At the DFT-PBE level, cesium silver antimony iodide (Cs2AgSbI6) (P4/mmm) (under 6 GPa pressure) shows an average volume per atom of 36.7 Å3/atom.
According to DFT-PBEsol, B2 MnPd (Pm-3m) (remark: doubtful: the cells may differ in a second way, such as a distortion that only some of them made, so their differences needn't come from the stated change) has a largest local spin magnetic moment μ_spin of 3.774 Bohr magnetons. Measurements on MnPd (CuAuI type, P4/mmm) find an ordered moment of 4.4 μB (for Mn, 298 K, neutron diffraction).
At the HSE06+D3(BJ)-ATM level, cubic strontium chloride ((001) in-plane biaxial strain of +2%) shows a calculated smallest valence-to-conduction band gap at the same k-point of 6.683 eV. As measured, unstrained SrCl2 (Fm-3m) has a band gap of 7.5 eV.
According to DFT (LDA), MnPdPtNi (Pmmm) (at 4 GPa) has a calculated energy gap of 0.00 eV.
At the DFT-PBEsol level, gold dioxide (AuO2) (Fd-3m) shows an average volume per atom of 16.1 Å3/atom.
At the DFT-PBE level, cubic potassium borohydride (F-43m) (uniaxial strain ε = -2% along [110]) shows a hole eff. mass (directional harmonic avg.) of 1.624 m₀, an E_strained − E_unstrained of 0.428 meV per atom and a uniaxial tensile stress (negative in compression) of -0.428 GPa.
According to DFT-PBEsol, Si4C3Ge (Pm) ((001) in-plane biaxial strain of +2%) has a cell length a of 5.516 Å, a b lattice parameter of 3.250 Å, a c lattice constant of 5.718 Å, a theoretical density of 3.580 g/cc, a ⟨d_NN⟩ of 1.967 Å and a shortest Si–X distance (X in the first shell) of 1.865 Å.
According to DFT-PBEsol, W2V2Ge3Si5 (Pm) has an average DOS within approximately ±0.4 eV of the Fermi level of 0.324 states/eV per atom.